DFT results

The point defect Cu_{Zn} (site 2 of 2) in tetragonal Zr4NiZn3 (space group P4/mmm, #123) (1/12 substitution) was studied in HSE06 (remark: doubtful: the cells may differ in a second way, such as a distortion that only some of them made, so their differences needn't come from the stated change), where its density of states within about 0.4 eV of the Fermi level equals 0.555 states/eV per atom. P substituting for Te (site 1 of 2) in In4BiTe3 (space group I4/mmm) (1 in 12) was studied in r2SCAN, where its lattice constant a equals 6.213 Å, its lattice constant c equals 12.29 Å, its mean distance from the doped site to its 6 nearest neighbours equals 2.850 Å and its change in volume per atom equals -2.167 %. Within rev-vdW-DF2, the point defect V_{Ti}⁰ in O3-type sodium titanium disulfide (28 atoms per supercell, pure elements as reference) (remark: doubtful: it includes the strain energy of another functional's geometry) is found to have a formation energy of 3.03 eV. Within r2SCAN, the point defect La_{Zr} in cubic perovskite barium zirconate (1/8 substitution) is found to have a net spin moment of the cell of 0.999 μB and a largest spin moment on one atom of 0.127 μB. Within r2SCAN, the point defect Bi_{Ca} in orthorhombic calcium chloride (CaCl2) (space group Pbcn, #60) (1/8 substitution) is found to have a lattice constant a of 6.267 Å, a lattice constant b of 7.635 Å, a lattice constant c of 7.148 Å, a mean distance from the doped site to its 6 nearest neighbours of 2.925 Å and a change in volume per atom of 2.613 %. monoclinic Fe5W3B8 (space group C2, #5) was studied in MACE-MPA-0 (machine-learned potential), where its shear modulus (Hill average) equals 136.4 GPa, its Young's modulus (Hill average) equals 348.5 GPa, its highest zone-centre vibration of the computed cell equals 748.8 cm⁻¹, its energy of mixing from WB and FeB in the I41/amd structure equals 94.16 meV/atom, its Poisson's ratio (Hill average) equals 0.277 and its longitudinal speed of sound in a polycrystal equals 6.470 km/s. rhombohedral Sr4HgPb2(11-20) surface (space group R-3m, #166) (8.5 Å slab) was studied in r2SCAN, where its mean distance to the nearest neighbour equals 3.418 Å, its distance between the film's outermost nuclei equals 5.761 Å and its shortest distance between two atoms equals 3.362 Å. pyrite-type magnesium peroxide(110) surface (3.4 Å slab) was studied in r2SCAN, where its ionization potential equals 6.22 eV. tetragonal Ca3Pd2Ag(110) surface (space group P4/mmm, #123) (7.5 Å slab) was studied in PBEsol (remark: doubtful), where its density of states within about 0.2 eV of the Fermi level equals 0.354 states/eV per atom. Within vdW-DF-cx, the point defect Ga_{i}⁰ in tetragonal YPd5Ga (space group P4/mmm, #123) (28 atoms/cell) is found to have a density of states within about 0.4 eV of the Fermi level of 0.239 states/eV per atom. Within HSE06, Li substituting for Hg (site 1 of 2) in MgHgSe2 (space group P1) (1 in 8) (remark: doubtful: the run may have ended in a false, metastable or unconverged electronic or spin state) is found to have a calculated widest gap near the Fermi level of 1.735 eV and a calculated gap between filled and empty levels of 0.000 eV. Within PBEsol, monoclinic Mn2Pd4InBi (space group C2/m, #12) is found to have a lattice constant a of 7.825 Å, a lattice constant b of 4.516 Å, a lattice constant c of 7.896 Å, a density of 10.84 g/cm³, a mean distance to the nearest neighbour of 2.703 Å and a mean distance from In to its 8 nearest neighbours of 2.738 Å. Within PBEsol, the point defect V_{O}⁰ in orthorhombic Hg5O4Br2 (space group Ibam, #72) (44 atoms/cell) is found to have a calculated widest gap near the Fermi level of 0.723 eV and a calculated gap between filled and empty levels of 0.723 eV. A (100) surface slab of platinum monoboride (PtB) (~8 Å thick) was studied in r2SCAN, where its work function equals 5.13 eV. The (11-20) surface of CaBSi (space group P-6m2) (8.8 Å film) was studied in r2SCAN, where its surface energy equals 1.49 J/m². hexagonal Cd3S2Te (space group P63mc, #186) was studied in HSE06, where its calculated widest gap near the Fermi level equals 0.828 eV and its calculated gap between filled and empty levels equals 0.828 eV. Within PBEsol, the point defect Ta_{Al}⁰ in tetragonal TaPd6Al (space group P4/mmm, #123) (32 atoms per supercell, pure elements as reference) is found to have a formation energy of 1.69 eV. Within PBEsol, Sc2MnGe2 (space group P4/mbm) (remark: not the ground state) is found to have a density of states within about 0.2 eV of the Fermi level of 0.818 states/eV per atom, a spin polarisation near the Fermi level of -32.60 %, a shear modulus (Hill average) of 75.08 GPa, a Young's modulus (Hill average) of 179.0 GPa, an elastic constant C11 of 175.9 GPa and an elastic constant C12 of 60.19 GPa. Within PET-OMat-S (machine-learned potential), Ba2Pt2Al (space group R-3m) is found to have a volume of 33.5 Å³ per atom. cubic HfWZn4 (space group F-43m, #216) was studied in MS0 (remark: doubtful: the average over energy may be far from the value at the Fermi level itself, and can even change the other way), where its density of states within about 0.4 eV of the Fermi level equals 0.638 states/eV per atom. The point defect Bi_{Sb} (next to 2 Au and 3 Se) in monoclinic AuSb3Se3 (space group P21/m, #11) (1/12 substitution) was studied in HSE06, where its substitution energy equals -0.05 eV. Within HSE06, the point defect Co_{Cu} in orthorhombic Cu2ZnSnSe2Te2 (space group Fmm2, #42) (1/8 substitution) is found to have a net spin moment of the cell of 2.015 μB and a largest spin moment on one atom of 1.939 μB. tetragonal NiRu4 (space group I4/mmm, #139) was studied in SevenNet-l3i5 (machine-learned potential), where its volume equals 13.7 Å³ per atom. orthorhombic SrPb3V2O8 (space group Amm2, #38) was studied in HSE06, where its largest spin moment on one atom equals 0.978 μB.